First-principles data

Compound, Case, Functional, Remark, Ionization potential [eV]
Sc₃Sb₃Se₂STe₆, nanosheet, r²SCAN, doubtful, 4.3
M-type YTaO₄, "(010) face, 11.1 Å slab", GGA-PBE, -, 7.1